Simulation summary

| compound | symmetry | system | theory | net magnetic moment [μB per atom] |
|---|---|---|---|---|
| intermetallic WRuCu | #107 | same cell size and shape as NbRuCu | r²SCAN | 0.25 |
| zircon-type CrLuO4 | - | ferromagnetic configuration | PBEsol | 0.17 |
| Mo4GaTe4Se4 | F-43m | -1.5% biaxial strain in the (001) plane | HSE06 | 0.08 |
| MnZnF4 (manganese zinc fluoride) | #15 | - | SOGGA11 | 0.83 |
| V6Fe11B5 (vanadium iron boride) | #12 | - | PBE | 0.48 |
| ordered PuAs0.75P0.25 | #221 | +1.5% biaxial strain in (001), no Poisson relaxation | PBEsol | 2.49 |
| Mg6MnAs2 (magnesium manganese arsenide) | #189 | +1.5% axial strain in the [0001] direction | LDA | 0.38 |
| intermetallic Co3Pt | #139 | -4.5% axial strain in the [001] direction | r²SCAN | 1.52 |